DFT results

PET-OMAD-S+D3(BJ) (machine-learned potential) predicts that AlLiC4N4 in P-43m has a longitudinal sound speed in the polycrystalline material of 5.526 km s⁻¹, a speed of sound (shear waves, polycrystal) of 1.225 km s⁻¹ and an elastic Debye temperature θD of 152.4 K.